We ran r2SCAN on Ce₆Pd₁₂In₅ [#193] and found that its occupation n_5d per Ce atom is 2.1, its E_F-referenced center of mass of the occupied Ce 5d partial DOS is -2.53 eV, its occupation n_4f per Ce atom is 1.2, its E_F-referenced center of mass of the occupied Ce 4f partial DOS is -0.40 eV, its occupation n_4d per Pd atom is 9.3 and its E_F-referenced center of mass of the occupied Pd 4d partial DOS is -3.17 eV.
We ran r2SCAN on Ta2Nb5Ir [I4/mmm] and found that its occupation n_5d per Ta atom is 4.0, its E_F-referenced center of mass of the occupied Ta 5d partial DOS is -1.81 eV, its occupation n_4d per Nb atom is 4.3, its E_F-referenced center of mass of the occupied Nb 4d partial DOS is -2.03 eV, its occupation n_5d per Ir atom is 7.8 and its E_F-referenced center of mass of the occupied Ir 5d partial DOS is -3.56 eV.
We ran r2SCAN on RaAg₂SiS₄ [#23] and found that its occupation n_4d per Ag atom is 9.8, its mean energy of the filled silver 4d states measured from the valence band edge is -3.97 eV, its occupation n_3p per Si atom is 2.2, its occupation n_3p per S atom is 4.9 and its mean energy of the filled sulfur 3p states measured from the valence band edge is -3.47 eV.
We ran r2SCAN on Ga₃Al₂ [#2] and found that its occupation n_4s per Ga atom is 1.2, its E_F-referenced center of mass of the occupied Ga 4s partial DOS is -5.55 eV, its occupation n_4p per Ga atom is 2.0, its E_F-referenced center of mass of the occupied Ga 4p partial DOS is -4.37 eV, its occupation n_3p per Al atom is 1.9 and its E_F-referenced center of mass of the occupied Al 3p partial DOS is -4.78 eV.
When LaMn2Si2B [P4/mmm] is calculated with r2SCAN, the occupation n_5d per La atom is 2.4, the E_F-referenced center of mass of the occupied La 5d partial DOS is -3.14 eV, the occupation n_4f per La atom is 0.2, the E_F-referenced center of mass of the occupied La 4f partial DOS is -2.12 eV, the occupation n_3d per Mn atom is 5.7 and the E_F-referenced center of mass of the occupied Mn 3d partial DOS is -2.86 eV.
When Y2Ag3ScTe6 [C2/m] is calculated with r2SCAN+rVV10, the occupation n_4d per Ag atom is 9.9, the mean energy of the filled silver 4d states measured from the valence band edge is -4.13 eV, the occupation n_4d per Y atom is 1.9, the occupation n_3d per Sc atom is 1.6, the mean energy of the filled scandium 3d states measured from the valence band edge is -2.36 eV and the occupation n_5s per Te atom is 1.8.
When RbGaH2AsO4F3 [C2/c] is calculated with r2SCAN, the occupation n_1s per H atom is 0.3, the mean energy of the filled hydrogen 1s states measured from the valence band edge is -6.16 eV, the occupation n_4s per As atom is 0.6, the mean energy of the filled arsenic 4s states measured from the valence band edge is -8.48 eV, the occupation n_4p per As atom is 1.2 and the mean energy of the filled arsenic 4p states measured from the valence band edge is -4.36 eV.
When Cs₃AcO₃ [#74] is calculated with r2SCAN+rVV10, the occupation n_2p per O atom is 5.0 and the mean energy of the filled oxygen 2p states measured from the valence band edge is -1.16 eV.
We ran r2SCAN on La₆Ru₂RhAu [#146] and found that its occupation n_5d per La atom is 2.1, its E_F-referenced center of mass of the occupied La 5d partial DOS is -1.82 eV, its occupation n_4f per La atom is 0.2, its E_F-referenced center of mass of the occupied La 4f partial DOS is -1.71 eV, its occupation n_4d per Ru atom is 7.5 and its E_F-referenced center of mass of the occupied Ru 4d partial DOS is -1.82 eV.
We ran r2SCAN on SrPd₃ [#166] and found that its occupation n_4d per Pd atom is 9.5 and its E_F-referenced center of mass of the occupied Pd 4d partial DOS is -2.42 eV.
When SrRhPtGa₂ [#129] is calculated with r2SCAN, the occupation n_4d per Rh atom is 8.5, the E_F-referenced center of mass of the occupied Rh 4d partial DOS is -2.21 eV, the occupation n_5d per Pt atom is 9.1, the E_F-referenced center of mass of the occupied Pt 5d partial DOS is -3.52 eV, the occupation n_4s per Ga atom is 1.3 and the E_F-referenced center of mass of the occupied Ga 4s partial DOS is -6.61 eV.
When K6Mn3Br14 [P3] is calculated with r2SCAN+U+rVV10, the occupation n_3p per K atom is 6.0, the mean energy of the filled potassium 3p states measured from the valence band edge is -12.27 eV, the occupation n_3d per Mn atom is 5.2, the mean energy of the filled manganese 3d states measured from the valence band edge is -3.35 eV, the occupation n_4p per Br atom is 5.6 and the mean energy of the filled bromine 4p states measured from the valence band edge is -1.70 eV.
We ran r2SCAN on Ca₃Pt₄As₄ [#47] and found that its occupation n_5d per Pt atom is 9.0, its E_F-referenced center of mass of the occupied Pt 5d partial DOS is -3.57 eV, its occupation n_4s per As atom is 1.7, its E_F-referenced center of mass of the occupied As 4s partial DOS is -11.89 eV, its occupation n_4p per As atom is 4.0 and its E_F-referenced center of mass of the occupied As 4p partial DOS is -4.06 eV.
We ran r2SCAN on CaIrInSn [Amm2] and found that its occupation n_5d per Ir atom is 8.3, its E_F-referenced center of mass of the occupied Ir 5d partial DOS is -2.38 eV, its occupation n_5s per In atom is 1.3, its E_F-referenced center of mass of the occupied In 5s partial DOS is -5.79 eV, its occupation n_5p per In atom is 2.3 and its E_F-referenced center of mass of the occupied In 5p partial DOS is -3.00 eV.
We ran r2SCAN on MnPd6Ag3 [P21/m] and found that its occupation n_3d per Mn atom is 5.4, its E_F-referenced center of mass of the occupied Mn 3d partial DOS is -3.05 eV, its occupation n_4d per Pd atom is 9.5, its E_F-referenced center of mass of the occupied Pd 4d partial DOS is -2.16 eV, its occupation n_4d per Ag atom is 9.8 and its E_F-referenced center of mass of the occupied Ag 4d partial DOS is -4.25 eV.
We ran r2SCAN+rVV10 on C₈H₁₁FeO₅ [#11] and found that its occupation n_3d per Fe atom is 5.7, its mean energy of the filled iron 3d states measured from the valence band edge is -4.33 eV, its occupation n_1s per H atom is 0.7, its mean energy of the filled hydrogen 1s states measured from the valence band edge is -4.76 eV, its occupation n_2p per C atom is 2.7 and its mean energy of the filled carbon 2p states measured from the valence band edge is -4.70 eV.
When TlTiVCl₆ [#15] is calculated with r2SCAN+U+rVV10, the occupation n_6s per Tl atom is 2.0, the mean energy of the filled thallium 6s states measured from the valence band edge is -4.28 eV, the occupation n_6p per Tl atom is 0.7, the occupation n_3d per Ti atom is 2.4, the mean energy of the filled titanium 3d states measured from the valence band edge is -3.01 eV and the occupation n_3d per V atom is 3.6.
When Sc₄HfAg [#123] is calculated with r2SCAN, the occupation n_3d per Sc atom is 1.8, the E_F-referenced center of mass of the occupied Sc 3d partial DOS is -0.96 eV, the occupation n_5d per Hf atom is 3.2, the E_F-referenced center of mass of the occupied Hf 5d partial DOS is -1.11 eV, the occupation n_4d per Ag atom is 9.8 and the E_F-referenced center of mass of the occupied Ag 4d partial DOS is -5.29 eV.
When KFeSeS [#5] is calculated with r2SCAN+rVV10, the occupation n_3p per S atom is 4.9 and the mean energy of the filled sulfur 3p states measured from the valence band edge is -2.72 eV.
When NbSe₂ (niobium diselenide) [#186] is calculated with r2SCAN+rVV10, the occupation n_4d per Nb atom is 4.1, the occupation n_4p per Se atom is 4.3 and the E_F-referenced center of mass of the occupied Se 4p partial DOS is -3.04 eV.
We ran r2SCAN+rVV10 on AlB₁₂H₁₂ [#2] and found that its occupation n_3p per Al atom is 1.1, its mean energy of the filled aluminum 3p states measured from the valence band edge is -5.81 eV, its occupation n_2p per B atom is 2.4, its mean energy of the filled boron 2p states measured from the valence band edge is -5.04 eV, its occupation n_1s per H atom is 0.9 and its mean energy of the filled hydrogen 1s states measured from the valence band edge is -5.00 eV.
We ran r2SCAN on CaAu₄ZnGa₂ [#166] and found that its occupation n_4p per Ga atom is 2.6 and its E_F-referenced center of mass of the occupied Ga 4p partial DOS is -3.44 eV.
We ran r2SCAN+rVV10 on Cs₄Ti₃S₁₄ [#15] and found that its occupation n_5p per Cs atom is 6.0, its mean energy of the filled cesium 5p states measured from the valence band edge is -7.87 eV, its occupation n_3d per Ti atom is 2.7, its mean energy of the filled titanium 3d states measured from the valence band edge is -2.32 eV, its occupation n_3p per S atom is 4.5 and its mean energy of the filled sulfur 3p states measured from the valence band edge is -2.75 eV.
We ran r2SCAN on Zn₂SiS₄ [#121] and found that its occupation n_3d per Zn atom is 10, its mean energy of the filled zinc 3d states measured from the valence band edge is -6.07 eV, its occupation n_3p per Si atom is 2.2, its occupation n_3p per S atom is 4.9 and its mean energy of the filled sulfur 3p states measured from the valence band edge is -2.45 eV.